- TiMo2TaSe8 in Pmm2, No. 25, Sb_Mo defect (site 2 of 2), 1 in 8: rVV10 substitution energy 2.47 eV
- MnIn in P4/mmm, No. 123: PBEsol unit cell dimension a 2.901 Å, length of lattice vector c 3.865 Å, mass density 8.666 g/cc, average distance from each atom to its closest neighbor 2.818 Å, average distance between Mn and its 12 nearest neighbours 2.846 Å
- Cu2ZnGeS4 in C2, No. 5: HSE06 calculated electronic band gap 1.91 eV [experiment: Cu2ZnGeS4 (wurtz-stannite, Pmn21): band gap = 2.02 eV (300 K, indirect, average or recommended value)]
- Mg6La2Si3 in P31m, neutral Mg vacancy (7-fold site), 66-atom cell: AM05 (remark: doubtful) DOS near E_F (about ±0.4 eV) 0.326 states/eV per atom
- Pb5TeSe4 in P-1: HSE06 mean atomic volume 30.4 Å³/atom
- orthorhombic BeSiN2 in Pna21: HSE06 calculated widest band gap in the vicinity of the Fermi level 6.491 eV, calculated energy gap between occupied and unoccupied states 6.491 eV
- YB4 in P4/mbm, No. 127, Br_B defect (site 2 of 3), 6.25% Br: WC DOS near E_F (about ±0.4 eV) 0.222 states/eV per atom
- MgAg2Zn in Fm-3m, No. 225, Li_Mg defect, 1 in 8: PBEsol+SOC (remark: doubtful) substitution energy -0.06 eV
- CoAsO4 in Imma, No. 74, Mo_As defect, 1 in 4: HISS calculated widest band gap in the vicinity of the Fermi level 3.438 eV, calculated energy gap between occupied and unoccupied states 3.438 eV, net μ_spin per cell 1 μ_B, max. atomic spin moment m_s 0.613 μ_B
- Rb2NbO3F in I4mm, No. 107, (100) surface, 4.0 Å film: r2SCAN+D3(BJ) E_surf 0.59 J/m2
- Mo3Zn2N in P4132, No. 213, (001) surface, 6.7 Å film: r2SCAN+D3(BJ) E_surf 3.01 J/m2
- Sr2Ga2TaNbO10 in P-1, No. 2: PBEsol formation energy from the elements -2.74 eV atom⁻¹
- PbHfO3 in Ima2, No. 46, Vac_Pb (q = 0) defect, 30-atom cell, from the pure elements: r2SCAN defect formation enthalpy ΔH_f 4.23 eV
- TiCo2Ni3Al4 in P4mm, Zn substituting for Al (site 2 of 4), 25% Zn: r2SCAN DOS near E_F (about ±0.4 eV) 0.574 states/eV per atom
- CaAg5 in F-43m, neutral Ca vacancy, 24-atom cell, Ca-rich: MACE-MPA-0 (machine-learned potential) defect formation enthalpy ΔH_f 2.56 eV
- β-ZnP2, Cl_P defect (site 3 of 4), 1 in 16: LAK (remark: doubtful: it includes the strain energy of another functional's geometry) substitution energy 0.54 eV